Computed values

Within r²SCAN+rVV10, a shorted MIM capacitor with a wurtzite AlN(0001) dielectric and Ta(110) electrodes (8 cation planes thick, bcc Ta strained to fit the film, abrupt single-domain model, planes counted from the interface that the polarization points away from) (remark: not checked against measurements) is found to have a N(EF) in cation plane 7 of 0.0035 per eV per cation and a N(EF) in cation plane 8 of 0.019 per eV per cation. a shorted capacitor of polar (Pca21) HfO2 (001) between Si-ended MoSi2(001) electrodes (8 cation planes thick, tetragonal MoSi2 strained to fit the film, abrupt single-domain model, polarization counted from cubic fluorite, planes counted from the interface that the polarization points away from) was studied in r²SCAN+rVV10 (remark: not checked against measurements), where its N(EF) in cation plane 7 equals 0.0080 per eV per cation and its N(EF) in cation plane 8 equals 0.11 per eV per cation. Within r²SCAN+rVV10, a shorted capacitor of (0001)-oriented wurtzite-type Al0.67Sc0.33N with (001)-oriented, SrO-terminated SrRuO3 electrodes (8 cation planes thick, ordered alloy with zigzag chains of the rarer cation, cubic perovskite SrRuO3 strained to fit the film, abrupt single-domain model, polarity named as it started, planes counted from the interface that the polarization points away from) (remark: not checked against measurements; the electrode is strained by up to 6.2%; the film didn't stay uniform, so its phase and any polarization are only the starting ones; an electrode reconstructed) is found to have a N(EF) in cation plane 7 of 0.00082 per eV per cation and a N(EF) in cation plane 8 of 0.0041 per eV per cation. Within r²SCAN+rVV10, a shorted capacitor of wurtzite Al0.75Y0.25N (0001) between Si-ended NiSi2(111) electrodes (8 cation planes thick, ordered alloy with zigzag chains of the rarer cation, fluorite-type NiSi2 strained to fit the film, abrupt single-domain model, planes counted from the interface that the polarization points away from) (remark: not checked against measurements) is found to have a N(EF) in cation plane 7 of 0.0030 per eV per cation and a N(EF) in cation plane 8 of 0.025 per eV per cation. a zero-bias junction of w-Al0.67Sc0.33N(0001) with Al-terminated RhAl(001) on both sides (8 cation planes thick, ordered alloy with zigzag chains of the rarer cation, CsCl-type RhAl strained to fit the film, abrupt single-domain model, planes counted from the interface that the polarization points away from) was studied in r²SCAN+rVV10 (remark: not checked against measurements; the electrode is strained by up to 5.3%), where its N(EF) in cation plane 7 equals 0.0046 per eV per cation and its N(EF) in cation plane 8 equals 0.044 per eV per cation. a polar Pca2_1 HfO2(001) slab between two CoAl(110) electrodes held at the same potential (monodomain film of 8 cation layers, abrupt interfaces, CoAl in the CsCl structure strained to match it, cubic fluorite as the nonpolar reference, layer 1 at the tail of the polarization vector) was studied in r²SCAN+rVV10 (remark: not checked against measurements; the electrode is strained by up to 7.3%), where its N(EF) in cation plane 7 equals 0.0039 per eV per cation and its N(EF) in cation plane 8 equals 0.069 per eV per cation. a shorted metal-ferroelectric-metal structure of Pca2_1 Hf0.5Zr0.5O2(001) with Rh(110) as top and bottom electrodes (8 cation planes thick, ordered alloy, fcc Rh strained to fit the film, abrupt single-domain model, polarization counted from cubic fluorite, polarized from bottom to top, with one O vacancy in the outermost layer at the bottom interface, one per 79 Å², neutral cell, planes counted from the interface that the polarization points away from) was studied in r²SCAN+rVV10 (remark: not checked against measurements), where its N(EF) in cation plane 7 equals 0.0049 per eV per cation and its N(EF) in cation plane 8 equals 0.085 per eV per cation. Within r²SCAN+rVV10, a wurtzite-phase GaN(0001) film with top and bottom RhAl(110) electrodes shorted together (CsCl-structure RhAl strained onto a film of 8 cation planes, atomically abrupt contacts, single-domain state, plane numbering follows the polarization direction) (remark: not checked against measurements; the electrode is strained by up to 7.4%) is found to have a N(EF) in cation plane 7 of 0.0091 per eV per cation and a N(EF) in cation plane 8 of 0.042 per eV per cation.